Computed values

MS2 gives Sn₃CrInZn₇ON₁₁ (space group Pmn2₁) a volume of 12.8 Å³/atom.
r2SCAN predicts that the (0 0 1) surface of ε-tricopper antimonide (space group Pmmn) has a work function of 4.56 eV.
r2SCAN gives GaYSi (space group P6̄m2) a volume of 19.6 Å³/atom.
HSE06+D3 predicts that calcite-type aluminum orthoborate (space group R3̄c) has a computed band gap of 8.01 eV.